zero-bias junction of w-Al0.67Sc0.33N(0001) with Ti-terminated TiN(111) on both sides, 8 cation planes thick, ordered alloy with zigzag chains of the rarer cation, rock-salt TiN strained to fit the film, single domain, with Si in place of all the outermost cations at its top interface
functional: TASK on r2SCAN+rVV10 geometries
remark: not checked against measurements; the electrode is strained by up to 5.6%; an interface reacted; carriers spilled into the film in r2SCAN+rVV10, so barriers and fields reflect a pinned band edge, not the interface; such voltages were far off in lab checks, mostly with the wrong sign
built-in voltage Vbi (top minus bottom electron barrier, D = 0): -0.48 V